Within DFT-HSE06, vacant O site near the junction of GeO₂ with the (111) surface of Ge (interface 1, depth 2.3 Å into a-GeO₂, 2 germanium neighbors) (remark: one site in one model; the carrier is trapped on other atoms nearby) is found to have a net spin polarization N↑ − N↓ in charge state -2 of 0.00 μ_B and a minimum germanium–germanium separation across the vacancy in the -2 charge state of 3.45 Å.